Computed values

With r2SCAN+rVV10, we obtain for an orthorhombic Sb2SeS2(010) slab (space group Pnma) (terminated by Sb2SeS2 over Sb2SeS2) an energy of the lowest unoccupied surface state below the CBM of 0.19 eV and an isotropic part of the surface stress tensor (positive for tension) of -0.1 N/m. Calculations on a hydrogen interstitial in orthorhombic Be2Te7Cl6 (space group Pnnm) with r2SCAN+rVV10 with HSE06 band edges yield an emission FWHM at room temperature for hole capture in charge state 0 of 0.40 eV. With r²SCAN, we obtain for a neutral yttrium-site vacancy in tetragonal YOF (yttrium-rich environment) a defect formation energy of 13.20 eV. With HSE06, we obtain for the titanium-strontium pair (Ti_Zr–Sr_Zr) in baddeleyite (ZrO2) (remark: the host may rearrange around Sr_Zr–Ti_Zr(0)) a net spin magnetic moment ms at defect charge 0 of 0 μB.